Computed values

We ran r2SCAN+rVV10 on CrPTeS$_3$ (C2/m, No. 12) and found that its vibrational free energy (50 K) is 45 meV/atom, its vibrational free energy (100 K) is 42 meV/atom, its vibrational free energy (200 K) is 26 meV/atom, its vibrational free energy (298 K) is 1 meV/atom, its vibrational free energy (600 K) is -115 meV/atom and its vibrational free energy (1000 K) is -327 meV/atom.
We ran r2SCAN+U on K$_2$CrOF$_5$ (Cmcm, No. 63) and found that its vibrational free energy (50 K) is 50 meV/atom, its vibrational free energy (100 K) is 47 meV/atom, its vibrational free energy (200 K) is 30 meV/atom, its vibrational free energy (298 K) is 5 meV/atom, its vibrational free energy (600 K) is -111 meV/atom and its vibrational free energy (1000 K) is -322 meV/atom.
We ran r2SCAN+U on Sc$_2$VO$_5$ (scandium vanadium oxide) (P1, No. 1) and found that its vibrational free energy (50 K) is 71 meV/atom, its vibrational free energy (100 K) is 71 meV/atom, its vibrational free energy (200 K) is 64 meV/atom, its vibrational free energy (298 K) is 50 meV/atom, its vibrational free energy (600 K) is -26 meV/atom and its vibrational free energy (1000 K) is -183 meV/atom.
We ran r²SCAN on delta′-strontium metasilicate and found that its vibrational free energy (50 K) is 80 meV/atom, its vibrational free energy (100 K) is 79 meV/atom, its vibrational free energy (200 K) is 69 meV/atom, its vibrational free energy (298 K) is 53 meV/atom, its vibrational free energy (600 K) is -30 meV/atom and its vibrational free energy (1000 K) is -193 meV/atom.
When Er2Si2O7 (C2/m) is calculated with r²SCAN, the vibrational free energy (50 K) is 83 meV/atom, the vibrational free energy (100 K) is 82 meV/atom, the vibrational free energy (200 K) is 73 meV/atom, the vibrational free energy (298 K) is 59 meV/atom, the vibrational free energy (600 K) is -20 meV/atom and the vibrational free energy (1000 K) is -176 meV/atom.
We ran r²SCAN on BaNb$_4$O$_6$ (barium niobium oxide) (P4/mmm, No. 123) and found that its vibrational free energy (50 K) is 59 meV/atom, its vibrational free energy (100 K) is 58 meV/atom, its vibrational free energy (200 K) is 48 meV/atom, its vibrational free energy (298 K) is 31 meV/atom, its vibrational free energy (600 K) is -60 meV/atom and its vibrational free energy (1000 K) is -237 meV/atom.
When NaCuSe (sodium copper selenide) (P4/nmm, No. 129) is calculated with r²SCAN, the vibrational free energy (50 K) is 22 meV/atom, the vibrational free energy (100 K) is 16 meV/atom, the vibrational free energy (200 K) is -10 meV/atom, the vibrational free energy (298 K) is -47 meV/atom, the vibrational free energy (600 K) is -206 meV/atom and the vibrational free energy (1000 K) is -476 meV/atom.
We ran r²SCAN on CeHf$_3$O$_8$ (cerium hafnium oxide) (P$\bar{1}$, No. 2) and found that its vibrational free energy (50 K) is 64 meV/atom, its vibrational free energy (100 K) is 62 meV/atom, its vibrational free energy (200 K) is 52 meV/atom, its vibrational free energy (298 K) is 35 meV/atom, its vibrational free energy (600 K) is -55 meV/atom and its vibrational free energy (1000 K) is -230 meV/atom.
When W$_3$MoTe$_2$Se$_6$ (P$\bar{6}$m2, No. 187) is calculated with r2SCAN+rVV10, the vibrational free energy (50 K) is 33 meV/atom, the vibrational free energy (100 K) is 30 meV/atom, the vibrational free energy (200 K) is 12 meV/atom, the vibrational free energy (298 K) is -16 meV/atom, the vibrational free energy (600 K) is -144 meV/atom and the vibrational free energy (1000 K) is -374 meV/atom.
We ran r²SCAN on YB$_2$C$_2$ (P4/mbm, No. 127) and found that its vibrational free energy (50 K) is 110 meV/atom, its vibrational free energy (100 K) is 110 meV/atom, its vibrational free energy (200 K) is 104 meV/atom, its vibrational free energy (298 K) is 94 meV/atom, its vibrational free energy (600 K) is 36 meV/atom and its vibrational free energy (1000 K) is -90 meV/atom.
When SrCa2V2O8 (R-3) is calculated with r²SCAN, the vibrational free energy (50 K) is 67 meV/atom, the vibrational free energy (100 K) is 66 meV/atom, the vibrational free energy (200 K) is 55 meV/atom, the vibrational free energy (298 K) is 37 meV/atom, the vibrational free energy (600 K) is -55 meV/atom and the vibrational free energy (1000 K) is -232 meV/atom.
We ran r²SCAN on SrAg2TiS4 (I222) and found that its vibrational free energy (50 K) is 30 meV/atom, its vibrational free energy (100 K) is 24 meV/atom, its vibrational free energy (200 K) is 0.0 meV/atom, its vibrational free energy (298 K) is -35 meV/atom, its vibrational free energy (600 K) is -183 meV/atom and its vibrational free energy (1000 K) is -439 meV/atom.
When Mg$_3$HgO$_4$ (magnesium mercury oxide) (Pmn2$_1$, No. 31) is calculated with r²SCAN, the vibrational free energy (50 K) is 65 meV/atom, the vibrational free energy (100 K) is 63 meV/atom, the vibrational free energy (200 K) is 53 meV/atom, the vibrational free energy (298 K) is 36 meV/atom, the vibrational free energy (600 K) is -52 meV/atom and the vibrational free energy (1000 K) is -224 meV/atom.
We ran r2SCAN+rVV10 on AgMn$_2$GeTe$_4$ (I$\bar{4}$2m, No. 121) and found that its vibrational free energy (50 K) is 19 meV/atom, its vibrational free energy (100 K) is 11 meV/atom, its vibrational free energy (200 K) is -19 meV/atom, its vibrational free energy (298 K) is -60 meV/atom, its vibrational free energy (600 K) is -232 meV/atom and its vibrational free energy (1000 K) is -519 meV/atom.
When Ti$_2$ZnC MAX phase is calculated with r²SCAN, the vibrational free energy (50 K) is 58 meV/atom, the vibrational free energy (100 K) is 55 meV/atom, the vibrational free energy (200 K) is 43 meV/atom, the vibrational free energy (298 K) is 23 meV/atom, the vibrational free energy (600 K) is -78 meV/atom and the vibrational free energy (1000 K) is -267 meV/atom.
We ran r2SCAN+rVV10 on Ga2Te5 (Cmc21) and found that its vibrational free energy (50 K) is 20 meV/atom, its vibrational free energy (100 K) is 12 meV/atom, its vibrational free energy (200 K) is -16 meV/atom, its vibrational free energy (298 K) is -57 meV/atom, its vibrational free energy (600 K) is -224 meV/atom and its vibrational free energy (1000 K) is -507 meV/atom.